| formula | system | theory | remark | result |
|---|---|---|---|---|
| amorphous SiO₂ with 4.1 OH groups/nm² | F atom (bonded to B; accepting 2 H bonds from O) of intact adsorbed BF3, coverage 0.69 per nm² | PBEsol ΔSCF on r2SCAN+rVV10 geometries | not checked against measurements; one small patch, and a learned potential made the glass; the surface is metastable, as it has a lower form; at best metastable, as a reacted form is lower | core-level F 1s binding-energy shift (relative to F bonded to B in gaseous BF3) -2.42 eV |
| a-InGaZnO₄ (cooling rate 270 K/ps) | O atom (neighbours Ga at 1.86 Å (which has 4 O), Zn at 1.96 Å (4 O), In at 2.31 Å (6 O), In at 2.35 Å (5 O)), defect-free, quenched sample 3, 1 eV broadening, energy scale calibrated to ZnO's measured peak | r2SCAN with half a core hole | not checked against measurements; a learned potential made the glass | peak cross-section of the O K-edge absorption (1st of 4 peaks) 1.19 Mb; peak cross-section of the O K-edge absorption (2nd of 4 peaks) 1.22 Mb; peak cross-section of the O K-edge absorption (3rd of 4 peaks) 0.63 Mb; peak cross-section of the O K-edge absorption (4th of 4 peaks) 0.41 Mb |